{"compound": "wurtzite AlN (0001) slab model (space group P63mc, 6 cation layers, no substrate)", "system": "2×2 slab, Cl⁻ on the positive side and H⁺ on the negative side, each at a coverage of 3 per 33 Å²", "method": "one-shot HSE06 on r²SCAN+rVV10 orbitals and geometries", "remark": "not checked against measurements", "surface energy per unit area (mean of both faces, relative to the crystal and free HCl at 0 K) [J/m^2]": 0.10, "excess energy over bulk wurtzite (space group P63mc) and isolated HCl at 0 K [meV per cation]": 17.2}
{"compound": "free-standing HfO2 slab (parent phase: monoclinic P21/c, orientation: (100), cation layers: 6)", "system": "F substituted for O at 2 F per O, 2 O replaced per 27 Å² on each face", "method": "HSE06 on r²SCAN+rVV10 geometries", "remark": "not checked against measurements", "surface energy per unit area (mean of both faces, relative to the crystal and free HF and H2O at 0 K) [J/m^2]": -0.81, "E_rel w.r.t. bulk monoclinic P21/c, HF(g) and H2O(g) at 0 K [meV per cation]": -229.6, "energy of the exchange reaction between the bare film and HF, evolving H2O, per O replaced by 2 F (negative if exothermic) [eV]": -2.235, "size of the vacuum-level shift from one face to the other [eV]": 0.00, "ΔIP vs. bare film (bulk VBM reference, mean of both surfaces) [eV]": -0.39}
{"compound": "free-standing ZrO2 slab (parent phase: monoclinic P21/c, orientation: (001), cation layers: 4)", "system": "F substituted for O at 2 F per O, 2 O replaced per 27 Å² on each face", "method": "HSE06 on r²SCAN+rVV10 geometries", "remark": "not checked against measurements", "surface energy per unit area (mean of both faces, relative to the crystal and free HF and H2O at 0 K) [J/m^2]": -0.97, "E_rel w.r.t. bulk monoclinic P21/c, HF(g) and H2O(g) at 0 K [meV per cation]": -408.3, "energy of the exchange reaction between the bare film and HF, evolving H2O, per O replaced by 2 F (negative if exothermic) [eV]": -2.032, "size of the vacuum-level shift from one face to the other [eV]": 0.01, "ΔIP vs. bare film (bulk VBM reference, mean of both surfaces) [eV]": 1.83}
{"compound": "freestanding Hf0.5Zr0.5O2 membrane with (110) faces and 6 cation layers, derived from the tetragonal P42/nmc polymorph", "system": "Miller indices referred to a 3.6 × 3.6 × 5.2 Å cell, alternating Hf and Zr planes, 3 H2O adsorbed per 26 Å² cell on each surface", "method": "r²SCAN on r²SCAN+rVV10 geometries", "remark": "the same calculation in r2SCAN+rVV10 missed its lab check", "surface energy per unit area (mean of both faces, relative to the crystal and free H2O at 0 K) [J/m^2]": -0.60, "binding energy per adsorbed H2O relative to the pristine film (negative for favorable binding) [eV]": -1.373}
{"compound": "iridium", "space_group": "Fm-3m", "system": "(112) slab, miscut from (111), without reconstruction", "method": "LDA on rescaled PBEsol geometries", "remark": "not checked against measurements", "surface energy per unit area [J/m^2]": 3.32}
{"compound": "titanium(III) nitride", "space_group": "Fm-3m", "system": "crystal surface cut parallel to the (7 -1 1) plane, unreconstructed, vicinal to (100), most stable step-edge termination (PBEsol, mid-range chemical potentials), lowest-coordinated atom 3-fold N, excess of 0.5 N atoms per period relative to bulk plus terraces", "method": "r²SCAN+rVV10 on rescaled PBEsol geometries", "remark": "not checked against measurements", "surface energy per unit area (chemical potentials midway between the pure elements' limits) [J/m^2]": 2.19}
{"compound": "Rh2Si", "space_group": "Pnma", "system": "(101) slab, outer planes as cut: Si/Rh/Rh/Si at depths of 0.0/0.4/1.2/1.5 Å, axes: 5.5 × 3.9 × 7.4 Å", "method": "RPBE//rev-vdW-DF2", "remark": "not checked against measurements", "surface energy per unit area (at mid-range chemical potentials) [J/m^2]": 1.89}
{"compound": "platinum monosilicide", "space_group": "Pnma", "system": "(101) slab, outer planes as cut: Si/Si/Pt/Pt at depths of 0.0/0.7/0.8/0.9 Å, axes: 5.7 × 3.6 × 6.0 Å", "method": "rev-vdW-DF2", "remark": "not checked against measurements", "surface energy per unit area [J/m^2]": 1.50}
{"compound": "freestanding anatase (I41/amd) TiO2 (100) slab with 12 cation layers", "system": "no adsorbates", "method": "r²SCAN+rVV10", "remark": "not checked against measurements", "surface energy per unit area (mean of both faces) [J/m^2]": 0.98, "size of the vacuum-level shift from one face to the other [eV]": 0.03}
{"compound": "ruthenium monoaluminide", "space_group": "Pm-3m", "system": "crystal surface cut parallel to the (5 -1 1) plane, unreconstructed, vicinal to Al-ended (100), third lowest-energy edge termination in PBEsol at midway chemical potentials, whose least coordinated atom is Al with 7 neighbours, with 1 fewer Al atom per period than the crystal and its terraces would have", "method": "LDA on rescaled PBEsol geometries", "remark": "not checked against measurements", "surface energy per unit area (chemical potentials midway between the pure elements' limits) [J/m^2]": 2.19}
{"compound": "elemental rhodium", "space_group": "Fm-3m", "system": "(211) slab", "method": "rev-vdW-DF2", "remark": "not checked against measurements", "surface energy per unit area [J/m^2]": 2.75}
{"compound": "isolated slab of 6 cation layers cut parallel to the (001) plane of β-Ga2O3 (space group C2/m)", "system": "indexed on a 12.2 × 3.0 × 5.8 Å cell, 2×1 cell, with 1 × (3 O replaced by 2 N) on each face per 37 Å² cell", "method": "PBEsol on r²SCAN+rVV10 geometries", "remark": "not checked against measurements", "surface energy per unit area (mean of both faces, relative to the crystal and free NH3 and H2O at 0 K) [J/m^2]": 2.60, "energy relative to the bulk β (C2/m) phase and free NH3 and H2O at 0 K [meV per cation]": 503.9, "reaction energy per 3 O replaced by 2 N in the bare film, consuming NH3 and releasing H2O (negative if favorable) [eV]": 2.751, "size of the vacuum-level shift from one face to the other [eV]": 0.00}
{"compound": "dinickel silicide", "space_group": "Pnma", "system": "(102) slab, outer planes as cut: Ni2/Ni/Ni/Si at depths of 0.0/0.5/0.9/1.1 Å, axes: 5.0 × 3.7 × 7.0 Å", "method": "RPBE//rev-vdW-DF2", "remark": "not checked against measurements", "surface energy per unit area [J/m^2]": 1.72}
{"compound": "molybdenum", "space_group": "Im-3m", "system": "(110) slab, unreconstructed surface", "method": "PBEsol", "remark": "not checked against measurements", "surface energy per unit area [J/m^2]": 3.13, "lab value": "Mo (Im-3m): mean surface energy = 1.96 J/m² (solid at melting point)"}
{"compound": "hafnium monosilicide", "space_group": "Pnma", "system": "(101) slab, outer planes as cut: Hf/Si/Si/Si at depths of 0.0/0.1/0.4/1.2 Å, axes: 6.9 × 3.8 × 5.2 Å", "method": "optB88-vdW//rev-vdW-DF2", "remark": "not checked against measurements", "surface energy per unit area (at mid-range chemical potentials) [J/m^2]": 1.85}
{"compound": "ruthenium monosilicide", "space_group": "Pm-3m", "system": "(210) slab, outer planes as cut: Ru/Si/Ru/Si at depths of 0.0/0.7/1.3/2.0 Å", "method": "r²SCAN+rVV10//rev-vdW-DF2", "remark": "not checked against measurements", "surface energy per unit area (at mid-range chemical potentials) [J/m^2]": 2.73}
{"compound": "a free-standing (11-20) film of 5 cation layers cut from hexagonal (P-3m1) La2O3", "system": "indexed on a 3.9 × 3.9 × 6.1 Å cell, bare", "method": "PBEsol on r²SCAN+rVV10 geometries", "remark": "not checked against measurements", "surface energy per unit area (mean of both faces) [J/m^2]": 1.07, "energy relative to the bulk hexagonal (P-3m1) phase [meV per cation]": 553.5, "size of the vacuum-level shift from one face to the other [eV]": 0.00}
{"compound": "aluminium", "space_group": "Fm-3m", "system": "(331) slab, miscut from (111), without reconstruction", "method": "RPBE on rescaled PBEsol geometries", "remark": "not checked against measurements", "surface energy per unit area [J/m^2]": 0.88, "lab value": "Al (fcc, Fm-3m): mean surface energy = 1.14 J/m²"}
{"compound": "CuAl", "space_group": "C2/m", "system": "(001) slab, outer planes as cut: AlCu/Al/Cu/Cu at depths of 0.0/0.1/1.3/1.4 Å, axes: 12.1 × 4.1 × 6.9 Å", "method": "optB88-vdW//rev-vdW-DF2", "remark": "not checked against measurements", "surface energy per unit area (at mid-range chemical potentials) [J/m^2]": 1.22}
{"compound": "copper dialuminide", "space_group": "I4/mcm", "system": "(001) slab, outer planes as cut: Al4/Cu2/Al4/Cu2 at depths of 0.0/1.2/2.4/3.7 Å, axes: 6.0 × 6.0 × 4.9 Å", "method": "rev-vdW-DF2", "remark": "not checked against measurements", "surface energy per unit area (at mid-range chemical potentials) [J/m^2]": 1.05, "surface energy per unit area (Al-poor limit) [J/m^2]": 1.08, "surface energy per unit area (Al-rich limit) [J/m^2]": 1.03}